DFT results

Calculations on Ge4SeTe3 (Cm) with DFT-PBEsol (remark: without LO-TO splitting) yield a top optical phonon of 180 cm-1.
Calculations on La2FeTe (R-3m) with SevenNet-l3i5 (machine-learned potential) (remark: without LO-TO splitting) yield a top optical phonon of 118 cm-1.
Calculations on HfPdAgAl (F-43m) with DFT-PBEsol (remark: without LO-TO splitting) yield a top optical phonon of 227 cm-1.
With DFT-PBEsol, we obtain for CaSnCl6 (P312) (remark: without LO-TO splitting) a top optical phonon of 301 cm-1.